{"compound": "Bi2 Pb2 S5", "system": "sheet, two layers, parallel, S over Bi", "method": "sX-LDA", "remark": "doubtful: the run may have ended in a false, metastable or unconverged electronic or spin state", "ionization potential (IP) [eV]": 6.56}
{"compound": "Te2Se", "system": "sheet", "method": "rVV10", "remark": "doubtful", "ionization potential (IP) [eV]": 5.88}
{"compound": "Br2 Cd1", "system": "sheet, two layers, turned 180°, Br over Br", "method": "r²SCAN+D3(BJ)", "ionization potential (IP) [eV]": 7.58}
{"compound": "As2 S1 Te2", "system": "sheet", "method": "r²SCAN+rVV10", "ionization potential (IP) [eV]": 4.99}
{"compound": "Mg2Ga2S5", "system": "sheet, two layers, turned 180°, S over S", "method": "r²SCAN+D4", "ionization potential (IP) [eV]": 5.74}
{"compound": "Ca2 In2 S5", "system": "sheet, two layers, parallel, S over In", "method": "r²SCAN+rVV10", "ionization potential (IP) [eV]": 5.90}
{"compound": "LaFI2", "system": "sheet, two layers, parallel, I over La", "method": "TASK", "ionization potential (IP) [eV]": 6.97}
{"compound": "S2 Si1", "system": "sheet, two layers, turned 180°, S over a deeper S", "method": "PBEsol+D3(BJ)", "ionization potential (IP) [eV]": 6.26}
{"compound": "At2 Sn1", "system": "sheet, two layers, parallel, At over At", "method": "r²SCAN", "ionization potential (IP) [eV]": 5.38}
{"compound": "Ag2 Br1 I1", "system": "sheet", "method": "r²SCAN+D3(BJ)", "remark": "doubtful", "ionization potential (IP) [eV]": 6.30}
{"compound": "H1 Se2 V1", "system": "sheet, two layers, turned 180°, Se over Se", "method": "r²SCAN+D3(BJ)", "ionization potential (IP) [eV]": 5.84}
{"compound": "H1 Nb1 S2", "system": "sheet, two layers, parallel, S over S", "method": "HSE06+D3", "ionization potential (IP) [eV]": 6.97}
{"compound": "At2 Pb1", "system": "sheet, two layers, turned 180°, At over Pb", "method": "rev-vdW-DF2", "ionization potential (IP) [eV]": 6.03}
{"compound": "Bi2 Po3", "system": "sheet, two layers, turned 180°, Po over a deeper Po", "method": "r²SCAN+rVV10", "ionization potential (IP) [eV]": 4.81}
{"compound": "SnHgSe2", "system": "sheet, two layers, parallel, Se over Sn", "method": "HSE06+D3(BJ)", "remark": "doubtful", "ionization potential (IP) [eV]": 4.32}
{"compound": "Al1 Ga1 S1 Se1", "system": "sheet, two layers, turned 180°, Se over S", "method": "DFT-LDA", "remark": "doubtful", "ionization potential (IP) [eV]": 5.17}